Calculated properties

Crystal  Symmetry  Theory  Remark  Result  experimental value
Ir2Tm5  C2/c, monoclinic  r2SCAN  -  rigidity modulus 27.2 GPa; E-modulus 73.2 GPa; Poisson's ratio 0.35; mass density 11.8 g/cm3; K 79.1 GPa; universal elastic anisotropy (A_U) 0.61  -
SmSrNaCl6  P-31c, trigonal  r2SCAN+rVV10  -  NN Sm–Cl separation 2.70 Å; NN Na–Cl separation 2.76 Å; NN Sr–Cl separation 2.90 Å  -
Ni3Si2  Cmcm, orthorhombic  r2SCAN  -  formation energy per atom -0.50 eV/atom  Ni3Si2 (Cmc21): formation enthalpy = -232.3 kJ/mol (298 K)
indium antimonate (InSbO4)  P2_1/c, monoclinic  r2SCAN shifted to the HSE06 gap  -  static refractive index n(0) 1.97; optical permittivity ε_opt 3.88; n at 589 nm 2.02; long-wavelength birefringence 0.027; birefringence at 589 nm 0.023; Abbe number 25  -
C12H12N2O2S2  P-1, triclinic  HSE06  -  calculated VBM–CBM gap 4.13 eV  -
NbMg14Y  Amm2, orthorhombic  r2SCAN  -  Y 4d PDOS per atom integrated over occupied states 2.9; mean energy of the filled yttrium 4d states measured from the Fermi level -1.37 eV; Nb 4d PDOS per atom integrated over occupied states 4.9; mean energy of the filled niobium 4d states measured from the Fermi level -1.33 eV  -
CuAu-type BiNa  -  r2SCAN+rVV10  -  perceptual lightness L* 88; a* (CIELAB colour) 0.00; CIELAB b* (+ yellow, − blue) -1; C*_ab 1  -
Al5Ag4La2  Immm, orthorhombic  r2SCAN  -  NN Ag–Al separation 2.67 Å; NN La–Ag separation 3.18 Å  -
Sn3NiY  Pbcm, orthorhombic  r2SCAN  -  ρλ product along the least favorable axis 37.0 ×10⁻¹⁶ Ω m²  -
Al6IrRh5  Cmmm, orthorhombic  r2SCAN  metallic, and in good metals electrons carry most of the heat  Pugh's ductility index (B/G) 1.93; longitudinal acoustic velocity 6.41 km s⁻¹; transverse speed of sound 3.55 km s⁻¹; mean sound speed 3.95 km s⁻¹; Θ_D 497 K; minimum lattice thermal conductivity κ_min 1.3 W/mK  -
Hf2CuSi  P21/m  r2SCAN  -  intensity reflection coefficient at 450 nm 35 %; intensity reflection coefficient at 550 nm 46 %; intensity reflection coefficient at 633 nm 49 %; intensity reflection coefficient at 650 nm 50 %  -
Ta2CaLi2O7  Cmcm, orthorhombic  r2SCAN  -  K 131 GPa  -